DFT results

- GdScO3 (P63/mmc): r2SCAN largest spin moment on one atom 6.743 μB
- Sr-Pt-Sn compound Sr5Pt2Sn (I4/mcm, no. 140): SevenNet-l3i5 (machine-learned potential) shear modulus (Hill average) 12.89 GPa, Young's modulus (Hill average) 33.79 GPa, elastic constant C11 48.54 GPa, elastic constant C12 27.09 GPa, elastic constant C13 21.57 GPa, elastic constant C33 35.78 GPa
- FeBr3 (R-3), at 2 GPa: HSE06 net moment 0.00 μB/atom
- Pd3Si (palladium silicide) (Pm-3m, no. 221): rev-vdW-DF2 energy of formation -0.41 eV/atom; vs expt.: Pd3Si (Pnma): formation enthalpy = -252.3 kJ/mol, or -0.65373 eV/atom
- VSnTeS2Se (Cm, no. 8): HSE06 net moment 0.23 μB/atom
- NbGeW2Si2 (Amm2, no. 38): r2SCAN+SOC calculated band gap 0.00 eV
- hexagonal InGaO3, +1.5% shear strain between [1-100] and [0001]: HSE06 calculated band gap 3.29 eV; vs expt.: unstrained InGaO3 (β-Ga2O3 type, C2/m): band gap = 3.3 eV (approximate)
- C7H7N5O2S (P-1, no. 2): HSE06+D3(BJ) calculated smallest direct gap 4.883 eV
- Ce-Zn-Cd compound CeZnCd (P6_3/mmc, no. 194): HSE06 (remark: doubtful: it includes the strain energy of another functional's geometry) energy of formation -0.33 eV/atom
- Na2ZnSiS4 (Pc): r2SCAN energy of formation -1.13 eV/atom
- MnCoGe (I4mm): r2SCAN (remark: doubtful: it relaxed to a cell whose proportions differ from the given one's by over 8%; without LO-TO splitting) top optical phonon 262 cm-1
- SrCaRu2O6 (strontium calcium ruthenium oxide) (P4/mmm, no. 123): WC net moment 0.35 μB/atom
- manganese monogermanide (MnGe) (P2_13, no. 198), -1% biaxial strain in the (111) plane: PBEsol volume 12.7 Å³/atom
- CaMnF6 (C2/m): r2SCAN volume 15.0 Å³/atom
- Y2BiN2 (yttrium bismuth nitride) (I4/mmm, no. 139): revTPSS (remark: doubtful: it includes the strain energy of another functional's geometry) energy of formation -0.83 eV/atom
- Mg-Ir-Li compound MgIrLi2 (P4/mmm, no. 123): PBEsol (remark: without LO-TO splitting) top optical phonon 452 cm-1